Within DFT-HSE06, Li$_{2}$TiN$_{2}$ (P$\bar{3}$m1, trigonal) (uniaxial strain ∥ [1$\bar{1}$00]: +1.2%) is found to have a computed bandgap energy of 1.9 eV.

NbVAu$_{2}$ (P4/mmm, tetragonal) (under biaxial strain of -0.75% in the (110) plane) was studied in DFT-HSE06, where its computed bandgap energy equals 0.0 eV.

HfZrN (P3m1, trigonal) was studied in DFT-r2SCAN, where its volume equals 16 A^3/atom.

Within DFT-r2SCAN, ordered K$_{0.5}$Na$_{0.5}$PbBr$_{3}$ (R3, rhombohedral) is found to have a lattice constant a of 7.791 Å, a unit-cell edge length c of 20.59 Å, a density ρ of 4.399 g/cm3, a mean distance to the closest neighbouring atom of 3.030 Å, a shortest bond length from Pb to its first coordination sphere of 3.013 Å and a longest Pb bond length in the first coordination shell of 3.060 Å.